DFT results

PBEsol run on tetragonal VTiO4 [P-421m, tetragonal] finished: density of electronic states g(E) within roughly 0.4 eV on either side of the Fermi level = 0.393 states/eV per atom, DOS spin polarization near EF = 80.70 %, largest single-site spin moment (m_max) = 0.720 μ_B
vdW-DF-C09 run on tetragonal BiAgLi2 [P4/mmm, tetragonal], P4/mmm chemical order, 67% hetero-pairs (remark: doubtful) finished: density of electronic states g(E) within roughly 0.4 eV on either side of the Fermi level = 0.293 states/eV per atom
PBE run on trigonal PbSiGe2 [P3m1, trigonal], +0.8% isotropic strain within the (0001) plane finished: density of electronic states g(E) within roughly 0.4 eV on either side of the Fermi level = 0.173 states/eV per atom, strain energy per atom = 1.010 meV per atom, mean biaxial stress (tension positive) = 0.779 GPa
PBE run on rhombohedral Fe3Mn3O8 [R-3m, rhombohedral] (remark: not the ground state) finished: density of electronic states g(E) within roughly 0.4 eV on either side of the Fermi level = 0.855 states/eV per atom, DOS spin polarization near EF = -16.94 %, largest single-site spin moment (m_max) = 3.687 μ_B
r²SCAN+rVV10 run on HfPb5C3Ge3 [P3m1], at 8 GPa finished: density of electronic states g(E) within roughly 0.4 eV on either side of the Fermi level = 0.383 states/eV per atom
PBE run on Hf4AlGa [P4/nbm] finished: density of electronic states g(E) within roughly 0.4 eV on either side of the Fermi level = 0.967 states/eV per atom, configurational energy (I422 ordering taken as zero) = 0.785 meV per atom
PBEsol run on Hf2Ti3VN6 [Cm], +1.5% uniaxial strain along [001], other dimensions held finished: density of electronic states g(E) within roughly 0.4 eV on either side of the Fermi level = 0.409 states/eV per atom, strain energy per atom = 3.439 meV per atom, σ_uniaxial (tensile > 0) = 7.291 GPa
MS2 run on Co2Ni3Si10 [Immm] finished: density of electronic states g(E) within roughly 0.4 eV on either side of the Fermi level = 0.166 states/eV per atom